According to DFT-HSE06, ZnCd5STe5 in P3m1 has a computed E_gap of 1.17 eV. According to DFT-r2SCAN, Au4Tl4Se2TeS in Imm2 (remark: without LO-TO splitting) has a highest phonon wavenumber at q = 0 (without LO–TO splitting) of 319 cm^-1. According to SevenNet-0 (machine-learned potential), Ag3InGa2Te6 in C2 has a bulk modulus B_0 of 37 GPa. According to rVV10, 1T-HfTe2 in P-3m1 (at 0.5 GPa) has a computed E_gap of 0.00 eV.